Computed values

| crystal | symmetry | case | theory | remark | result |
|---|---|---|---|---|---|
| tin zinc selenide (SnZnSe2) | P63mc | atomically thin sheet, thickness of 2 layers | HSE06+D3(BJ) | doubtful | conduction band minimum below the vacuum level 5.6 eV |
| Y3ScIr4 intermetallic | P4/mmm | neutral V_Sc, cell size N_atoms = 32 | r2SCAN meta-GGA | - | mean outward relaxation of the nearest neighbours around the defect -0.021 Å; largest host-atom relaxation distance 0.133 Å |